crystal; space group; theory; average volume per atom [Å3/atom]
intermetallic Ti2Ru3IrAl2; P4/mmm; DFT (PBEsol); 13.7
intermetallic SrPtGa2; R-3m; PET-OMat-S (machine-learned potential); 22.7
ZrWSn2Se3S5; P1; DFT (PBEsol); 24.0
Mg2Zn2S3Te; P3m1; PET-MAD-S 1.6 (machine-learned potential); 23.4